Calculated properties

| crystal | space group | case | theory | remark | result |
|---|---|---|---|---|---|
| Ti5RuFe4 | P4/mmm | - | DFT-PBEsol | - | formation energy -0.5 eV/atom |
| GeSeTe | P3m1 | sheet, 2 layers | rev-vdW-DF2 | - | DOS within ~0.2 eV of EF 0.749 states/eV per atom |
| Co5Pt2 | C2/m | - | hybrid DFT (HSE06) | - | magnetic moment per atom 1.5 μB per atom |
| MgCoAs | Pnma | (110) surface, 5.0 Å film | DFT-PBEsol | - | WF 4.1 eV |
| NbRhPtPd | I-4m2 | Ir(Rh), 11.1% Ir-doped | DFT (r2SCAN) | doubtful: differences from other cells or methods may come from unequal k-meshes, smearings or other settings | DOS within ~0.4 eV of EF 0.636 states/eV per atom |
| HfTiNi4 | F-43m | - | HSEsol | - | DOS within ~0.4 eV of EF 0.624 states/eV per atom |
| HfVS2Se2 | C2/m | 2D form, 1 monolayer | r2SCAN+D3(BJ) | - | DOS within ~0.2 eV of EF 0.305 states/eV per atom; spin polarisation of the electronic states near the Fermi level 75.32 %; max. atomic spin moment ms 1.416 μ_B |
| SrAg2Al3 | P6/mmm | neutral Xe(i), simulation box of 36 atoms | SOGGA11 | - | DOS within ~0.4 eV of EF 0.302 states/eV per atom |
| Cd4HgSeTe4 | Cm | - | PET-MAD-S 1.6 (machine-learned potential) | - | lowest zone-center optical phonon frequency (negative if imaginary) 14.10 cm⁻¹ |
| Pd5HgAs | P4/mmm | Ni(Pd) (12-fold site), substituted fraction x = 1/20 | r2SCAN+rVV10 | - | energy of substitution 1.0 eV |
| SrMg2Ag2Sn2(10-10) slab | R-3m | d_slab = 5.4 Å | DFT (r2SCAN) | - | DOS within ~0.2 eV of EF 0.327 states/eV per atom |
| Y6NiBr10(001) slab | P-1 | d_slab = 8.3 Å | PBEsol+U | - | E_vac − E_VBM 4.0 eV |
| L12 VCo3 | - | Zr(V), substituted fraction x = 1/8 | DFT (r2SCAN) | - | energy of substitution 0.4 eV |
| Ag4Al3 | R3 | neutral H interstitial, 28-atom cell, Ag-rich | MS1 | doubtful: it includes the strain energy of another functional's geometry | energy of formation 0.8 eV |
| Ta2NbMoC3 | R3m | Zr substituting for Ta (3-fold site), 1 in 8 | hybrid DFT (HSE06) | - | energy of substitution -0.3 eV |
| KRb3AuBr2Cl | Pm | - | DFT (r2SCAN) | doubtful | CBM effective mass 0.64 mₑ |